PdAl (Cmcm); PBEsol (remark: doubtful: the cell isn't fully relaxed); electronic DOS in a window of about ±0.2 eV centered on the Fermi energy: 1.153 states/eV per atom; mean Fermi speed: 2.881 10⁵ m/s
Ta2Au (C2/m); PBEsol; electronic DOS in a window of about ±0.2 eV centered on the Fermi energy: 0.808 states/eV per atom; G$_{Hill}$: 65.47 GPa; polycrystalline Young's modulus (Hill): 177.4 GPa; Poisson's ratio (Voigt–Reuss–Hill average): 0.355; polycrystalline P-wave velocity: 4.050 km s⁻¹; transverse acoustic velocity v$_{T}$ in polycrystalline form: 1.920 km s⁻¹
MnRuNi2Al4 (P4/mmm); HSE06; electronic DOS in a window of about ±0.2 eV centered on the Fermi energy: 0.254 states/eV per atom; spin polarisation near the Fermi level: -9.19 %; maximum site-projected spin moment: 3.641 μB
ReW$_{2}$SSe$_{5}$ (Cm, #8), -3% equibiaxial strain in (001); LDA; electronic DOS in a window of about ±0.2 eV centered on the Fermi energy: 0.323 states/eV per atom